Compound, Method, Remark, Result
exchange reaction MoI4(g) + SiH2Cl2(g) → MoClI3(g) + SiH2ClI(g), ωB97M-V//ωB97X-D3(BJ), not checked against measurements, "activation enthalpy at 298 K (from separated reactants, triplet path) 82.2 kJ/mol"
gas-phase reaction HfCp(NMe2)3 + HF → HfCpF(NMe2)2 + HNMe2, PBE0-D3(BJ), not checked against measurements; the reactants first form a complex; the barrier from the reactants' complex may be much higher, "activation enthalpy at 298 K (one step, from separated reactants) -52.6 kJ/mol; activation entropy at 298 K and 1 bar (one step, from separated reactants) -165 J/(mol K)"